{"compound": "Sc2Ir5B4", "space_group": "Fmmm", "method": "PBEsol", "density of states within about 0.4 eV of the Fermi level [states/eV per atom]": 0.329}